Simulation summary

crystal, space group, system, theory, remark, result
P42/nmc HfO2 (101) with a F-43m InSb (110) overlayer, -, -, r²SCAN+rVV10, -, work of separation 0.580 J/m²; shortest distance across 2.20 Å; interface dipole 0.0284 eV
R-3m MgAl2Se4 (0001) with an I4/mmm Mn2Au (001) overlayer, -, -, r²SCAN+rVV10, this method failed a lab check: work of separation, work of separation 0.390 J/m²
"P4/nmm LaOCl(001) on P63/mmc MoSe2(0001), fit 2", -, -, r²SCAN+rVV10, -, work of separation 0.251 J/m²; shortest distance across 3.49 Å; interface dipole 0.0629 eV
Fm-3m Ag (100)/P-43m Cu3VSe4 (100) interface, -, -, r²SCAN+rVV10 with HSE06 band edges, this method failed a lab check: a barrier's change between two metals on one substrate, electron barrier 0.672 eV; hole barrier 1.02 eV
"In0.75Ga0.25As0.75Sb0.25/AlGaSb (18.75% Al) interface, coherently strained to (001)-oriented GaSb", -, -, HSE06 + SOC, -, electron barrier from the first layer into the second 0.940 eV; hole barrier from the first layer into the second -0.251 eV; calculated first layer's gap 0.110 eV; calculated second layer's gap 0.800 eV
La2AlGe6, P-3m1, no spin, r²SCAN, -, formation energy -0.4 eV/atom
P63mc CdS (10-10) with a P3121 Se (10-10) overlayer, -, -, r²SCAN+rVV10, -, work of separation 0.285 J/m²; shortest distance across 3.02 Å; interface dipole -0.375 eV
Ga on InAlAs2(110), -, -, r²SCAN, -, interface energy 0.516 J/m²
Fd-3m ZnGa2O4 (100) with an I-42d CdSnAs2 (100) overlayer, -, -, r²SCAN+rVV10, -, shortest distance across 2.15 Å; interface dipole -0.960 eV
Os (0001) coating on MgO (110), -, -, r²SCAN+rVV10, this method failed a lab check: a work of adhesion's change between two substrates, work of separation 2.36 J/m²; work of adhesion (at most twice the metal's surface energy) 2.36 J/m²; contact angle 111 degrees
I4/mcm CuAl2(110) on P42/nmc ZrO2(001), -, -, r²SCAN+rVV10, -, shortest distance across 1.79 Å; interface dipole 0.716 eV
Pnma CoB(001) on Fd-3m HfMo2(111), -, -, r²SCAN+rVV10, -, work of separation 5.81 J/m²; shortest distance across 2.28 Å; contact potential 1.42 eV
Sn/In2AsP (110) stack, -, -, r²SCAN, -, interface energy 0.377 J/m²
SnS monolayer/AuAl2 (111) interface, -, -, r²SCAN+rVV10 with HSE06 band edges, "the sheet didn't stay whole; this method failed a lab check: a barrier's change between two contacts, against spectra", electron barrier 0.841 eV; hole barrier 1.30 eV
"P21/c Ba2Bi2O5 (10-1) with a P63/m Si3N4 (10-10) overlayer, lattice match 2", -, -, r²SCAN+rVV10, -, work of separation 2.32 J/m²; shortest distance across 1.61 Å; interface dipole 3.81 eV
Ia-3 Sc2O3 (100) with a Fm-3m CaO (100) overlayer, -, -, r²SCAN+rVV10, -, work of separation 1.36 J/m²; shortest distance across 1.98 Å; interface dipole -0.116 eV